- C7H8O2Te (P-1, no. 2), under 1 GPa: rVV10 electron effective mass 1.94 m0
- CdClI (P2_1/m, no. 11): rev-vdW-DF2 electron effective mass 0.29 m0
- magnesium beryllium zinc sulfide (MgBeZn4S6) (Cm, no. 8), -1% [100] uniaxial strain: GGA-PBEsol electron effective mass 0.22 m0
- IrN2 (P21/c): HSE06 hybrid DFT electron effective mass 1.43 m0